| Compound | Symmetry | System | Method | Remark | Result |
|---|---|---|---|---|---|
| orthorhombic WInO4 (tungsten indium oxide) | Cmmm, #65 | ε_biax = +3% in the (001) plane, all other strains zero | MS-PBEl | - | near-Fermi-level density of states (DOS, window half-width ≈ 0.2 eV) 0.203 states/eV per atom; strain energy Es 25.51 meV per atom; direction-averaged in-plane stress σip (positive for tension) 10.77 GPa |
| orthorhombic AlIn4P4Sb | Imm2, #44 | - | DFT (PBEsol) | - | cell volume per atom 25.9 Å³/atom |
| rhombohedral Ca2HgI4 (calcium mercury iodide) | R-3m, #166 | - | DFT (r2SCAN) | doubtful | hole effective mass (harmonic mean over directions) 4.968 mₑ |
| monoclinic Cl6LuSb | C2, #5 | - | rVV10 | - | calculated band gap 3.39 eV |